Computed values

formula, functional, remark, separation energy [J/m2]
Σ85 (920)[001] symmetric tilt grain boundary in fcc Rh, DFT-r2SCAN, not checked against measurements, 3.91
Σ37 (750)[001] symmetric tilt grain boundary in bcc W, DFT-r2SCAN, not checked against measurements, 5.37